{"formula": "Zr2Pd7", "sg": "C2/m", "xc": "MACE-MPA-0 (machine-learned potential)", "B_0 [GPa]": 160}
{"formula": "Zr2V2C3N", "sg": "R-3m", "xc": "PET-MAD-S 1.6 (machine-learned potential)", "B_0 [GPa]": 237}
{"formula": "ZrPt2Se3Te3", "sg": "P3m1", "xc": "r2SCAN+D3(BJ)", "B_0 [GPa]": 43}
{"formula": "CaAuAg3", "sg": "I4mm", "case": "at the lattice parameters of CaAuCd3", "xc": "r2SCAN", "B_0 [GPa]": 37}
{"formula": "WCrNi", "sg": "Imma", "xc": "PET-OMat-S (machine-learned potential)", "B_0 [GPa]": 251}
{"formula": "Mn4RhPt", "sg": "F-43m", "xc": "PET-OMat-S (machine-learned potential)", "remark": "not the ground state", "B_0 [GPa]": 183}
{"formula": "MnV5Cr2", "sg": "I4/mmm", "case": "at the lattice parameters of TiV5Cr2", "xc": "r2SCAN", "remark": "doubtful", "B_0 [GPa]": 90}
{"formula": "Cs2InCrBr6", "sg": "Fm-3m", "xc": "PBEsol", "remark": "not the ground state", "B_0 [GPa]": 21}